Simulation summary

According to PET-OMat-S (machine-learned potential), tetragonal MgTaPt$_{2}$ [P4/mmm, No. 123] has a bulk elastic modulus of 153 GPa. According to MACE-MPA-0 (machine-learned potential), HfNb2C2 [Immm] has a bulk elastic modulus of 202 GPa. According to PBEsol, LiZnBO3 [P-1] has a bulk elastic modulus of 61 GPa. At the PET-OMAD-S+D3(BJ) (machine-learned potential) level, cubic Au$_{3}$VTe$_{4}$ [P-43m, No. 215] shows a bulk elastic modulus of 25 GPa. At the PET-MAD-S 1.6 (machine-learned potential) level, tetragonal Ti$_{2}$VAu [P4$_{2}$/mmc, No. 131] shows a bulk elastic modulus of 146 GPa. According to PET-OMat-S (machine-learned potential), MgSc3Mn2 [P4/mmm] has a bulk elastic modulus of 48 GPa. According to PBEsol, Ti5Ag3 [P-4m2] has a bulk elastic modulus of 128 GPa. At the HSE06 level, tetragonal Y$_{2}$AsO$_{2}$ [I4/mmm, No. 139] shows a bulk elastic modulus of 82 GPa. At the PET-OMAD-S (machine-learned potential) level, tetragonal Ta$_{2}$Ru [I4/mmm, No. 139] shows a bulk elastic modulus of 230 GPa. At the HISS level, orthorhombic ordered Al$_{1.5}$Ga$_{0.5}$CO [Fmm2, No. 42] shows a bulk elastic modulus of 163 GPa. At the PET-OMAD-S (machine-learned potential) level, orthorhombic LaInAlSn [Pmmm, No. 47] shows a bulk elastic modulus of 64 GPa. According to PBEsol, Sc2Ag3 [I4/mmm] has a bulk elastic modulus of 98 GPa.